Computed values

At the r2SCAN level, HfPdCo (I4mm) shows a longitudinal wave speed c_L in a polycrystal of 4.488 km/s, an isotropic aggregate V_S of 2.288 km/s and an elastic-constant Debye temperature T_D of 304.6 K.
According to PBEsol, CsNa₂Sb (Fm-3m) has a unit-cell parameter a of 7.989 Å, a density of 3.917 g/cc and a mean NN distance of 3.459 Å.
At the MS2 level, AgNiS2 (P63/mmc) (+2.25% biaxial strain in the (0001) plane, other dimensions held) shows a D(E) averaged from about 0.2 eV below to about 0.2 eV above E_F of 0.674 states/eV per atom.
At the PBEsol0 level, C₉H₄IN₃S₂ (P2₁/c) shows a computed band gap of 3.0 eV.